Computed values

Compound & Space group & Method & Mean density of states in a window of roughly ±0.4 eV centred on E$_{F}$ [states/eV per atom] \\
\hline
CSi$_{3}$ & P3m1, no. 156 & AM05 & 0.221 \\